Computed values

rev-vdW-DF2 gives Al(iPr-amd) adsorbed on Al-terminated NiAl(100) (iPr-amd: N,N'-diisopropylacetamidinate) a work-function difference between the surface with and without the adsorbate, one adsorbate per 1.49 nm² of -0.79 eV and a highest harmonic vibrational frequency of the adsorbate of 3060 cm-1.